Computed values

Task: estimate the r2SCAN-D4/SMD//B3LYP-D4 with no outer waters result for the formation of [Pb(NH$_{3}$)$_{3}$(H$_{2}$O)$_{2}$]²⁺ from [Pb(NH$_{3}$)$_{2}$(H$_{2}$O)$_{2}$]²⁺ and NH$_{3}$ in water (remark: the same calculation in ωB97M-V/SMD missed its lab check; the method's mean absolute error on like measurements is 8.8 log units).
Answer: log10 of the stability constant at 25 °C 2.1